r2SCAN with HSE06 band edges run on Be1 P2 Sn1 (I-42d), Al dopant on a Sn site, Δμ at the growth limit of lowest defect ΔH_f finished: defect formation energy E^f for a mid-gap Fermi level = 0.10 eV
r2SCAN+rVV10 with HSE06 band edges run on CsPrS2 (R-3m), interstitial Cs, in the growth that favours it most finished: defect formation energy E^f for a mid-gap Fermi level = 1.16 eV
r2SCAN+rVV10 with HSE06 band edges run on rock-salt SrSe, Se self-interstitial, Δμ at the growth limit of lowest defect ΔH_f finished: defect formation energy E^f for a mid-gap Fermi level = 1.88 eV
r2SCAN+rVV10 with HSE06 band edges run on 1T-PtS2, Li at an interstitial site, Δμ at the growth limit of lowest defect ΔH_f finished: defect formation energy E^f for a mid-gap Fermi level = 0.55 eV
r2SCAN with HSE06 band edges run on B6 Ba3 O16 Si2 (P-1), B vacancy, 2i site at (0.48, 0.09, 0.25), under the growth conditions most favorable for the defect (remark: further charges may be stable) finished: defect formation energy E^f for a mid-gap Fermi level = 1.61 eV
r2SCAN with HSE06 band edges run on Cu2 Se4 Si1 Zn1 (Pmn21), Li dopant on a Zn site, Δμ at the growth limit of lowest defect ΔH_f finished: defect formation energy E^f for a mid-gap Fermi level = -0.17 eV
r2SCAN with HSE06 band edges run on Cd1 Mg2 S4 Zn1 (I-42m), Mg vacancy, Δμ at the growth limit of lowest defect ΔH_f finished: defect formation energy E^f for a mid-gap Fermi level = 2.01 eV
r2SCAN with HSE06 band edges run on Ba1 C1 O3 (Pmmn), Ba vacancy, Δμ at the growth limit of lowest defect ΔH_f finished: defect formation energy E^f for a mid-gap Fermi level = -1.56 eV
r2SCAN with HSE06 band edges run on Bi2 O7 Sr2 (Imma), Bi self-interstitial, assuming phase equilibrium with the bulk decomposition products (remark: further charges may be stable) finished: defect formation energy E^f for a mid-gap Fermi level = 1.29 eV
r2SCAN with HSE06 band edges run on Ac1 F1 S1 (P4/nmm), Br dopant on a S site, Δμ at the growth limit of lowest defect ΔH_f (remark: Its formation energy is below zero at every Fermi level, so either the crystal takes up this defect in bulk, or a competing phase that would limit it isn't listed) finished: defect formation energy E^f for a mid-gap Fermi level = -1.58 eV
r2SCAN with HSE06 band edges run on AgBiCr2O8 (I-4), P on Cr's site, site 2d at 0 0.5 0.75, in equilibrium with the phases into which the crystal would decompose (remark: further charges may be stable; By its imaginary polar vibration the perfect crystal would distort at 0 K, and these numbers are for the undistorted form) finished: defect formation energy E^f for a mid-gap Fermi level = 0.95 eV
r2SCAN with HSE06 band edges run on La2 O5 Zn2 (Pnma), Zn self-interstitial, Δμ at the growth limit of lowest defect ΔH_f (remark: further charges may be stable) finished: defect formation energy E^f for a mid-gap Fermi level = 2.09 eV
r2SCAN+rVV10 with HSE06 band edges run on defect chalcopyrite ZnGa2Te4, F dopant on a Te site, Δμ at the growth limit of lowest defect ΔH_f (remark: further charges may be stable) finished: defect formation energy E^f for a mid-gap Fermi level = 1.85 eV
r2SCAN with HSE06 band edges run on Li2 O13 Ti6 (C2/m), Er dopant on a Li site, Δμ at the growth limit of lowest defect ΔH_f (remark: further charges may be stable) finished: defect formation energy E^f for a mid-gap Fermi level = -1.65 eV
r2SCAN+rVV10 with HSE06 band edges run on O8 P2 W1 (C2/m), N dopant on an O site, 4i site at (0.37, 0, 0.19), under the growth conditions most favorable for the defect finished: defect formation energy E^f for a mid-gap Fermi level = 2.63 eV
r2SCAN+rVV10 with HSE06 band edges run on Al2 Mg1 Se4 (R-3m), Al-on-Mg antisite, Δμ at the growth limit of lowest defect ΔH_f (remark: further charges may be stable) finished: defect formation energy E^f for a mid-gap Fermi level = -0.41 eV